First-principles data

Task: estimate the r2SCAN meta-GGA result for a (010)-oriented AlGa$_2$Fe$_6$ surface (C2/m, No. 12).
Answer: workfunction 4.7 eV

Q: What does r2SCAN meta-GGA give for a (111)-oriented CoCaSi$_2$ surface (P2$_1$/m, No. 11) (nonmagnetic calculation)?
A: The workfunction is 3.8 eV.

Q: What does r2SCAN meta-GGA give for the (114) surface of MoPd7 (I4/mmm)?
A: The workfunction is 5.0 eV.

Task: estimate the r2SCAN meta-GGA result for the (103) surface of SrRh2As2 (I4/mmm).
Answer: workfunction 3.9 eV

Task: estimate the r2SCAN meta-GGA result for the (110) surface of GdRhTe (F-43m).
Answer: workfunction 3.2 eV

Q: What does r2SCAN meta-GGA give for a (110)-oriented Bi$_2$In$_3$K$_3$ surface (Cmcm, No. 63)?
A: The workfunction is 3.1 eV.

Q: What does r2SCAN+rVV10 give for the (10-12) surface of SrGaSn (P63/mmc)?
A: The workfunction is 3.7 eV.

Q: What does r2SCAN meta-GGA give for the (11-24) surface of Ni2Ge (P63/mmc) (no spin)?
A: The workfunction is 4.8 eV.